Simulation summary

Measurements on WO2 (P21/c) find a work function of 4.95 eV. PBE gives the rutile-type tungsten dioxide (100) surface (10.0 Å thin film) an electron work function of 5.9 eV.
PBE gives a (0001) film of Te (about 14 Å thick) an electron work function of 4.6 eV.
PBE predicts that Al substituting for Ge in a sheet of GeSe (25% Al) has an electron work function of 3.7 eV.
PBEsol predicts that the Zr₂Ni (101) surface (I4/mcm) (4.0 Å thin film) has an electron work function of 3.6 eV.